First-principles data

When SrNi$_{4}$O$_{8}$ (R$\bar{3}$m, no. 166) (face: (0 0 1)) is calculated with r2SCAN+U, with faces that a learned potential relaxed and DFT didn't, the E$_{f}$ (5 nm NP, from slabs relaxed by MLIP, not DFT) is -1.154 eV per atom.

We ran r2SCAN+rVV10 on a (110)-oriented CaIn$_{2}$SnN$_{4}$ surface (Pmn2$_{1}$, no. 31) and found that its surface energy σ is 1.42 J/m^2.

We ran r²SCAN on K2NiO2 (I4/mmm) and found that its maximum local magnetic moment is 1.29 μB, its magnetization is 0.00 T and its magnetic energy difference ΔE = E$_{other}$ − E$_{FM}$ (lowest-energy other order) is -8 meV per magnetic atom.

We ran r2SCAN+rVV10 on Rb$_{2}$LiAlAs$_{2}$ (Ibam, no. 72) and found that its modulus of rigidity is 16 GPa and its Young's modulus E is 41 GPa.

We ran r2SCAN+U+rVV10 on Ca2Ni3O8 (C2/m) and found that its modulus of rigidity is 60 GPa and its Young's modulus E is 160 GPa.

When Cu$_{11}$ZnGa$_{4}$ (Cmm2, no. 35) is calculated with r²SCAN, the compression modulus is 144 GPa.

We ran r²SCAN on a neutral O monovacancy in Cu$_{4}$Mo$_{5}$O$_{17}$ (P$\bar{1}$, no. 2) and found that its net magnetic moment of the vacancy supercell relative to the pristine supercell is 0.00 μB.

When NaSr$_{2}$Ru$_{2}$Si$_{2}$ (I4/mmm, no. 139) is calculated with r²SCAN, the computed band gap is 0.00 eV.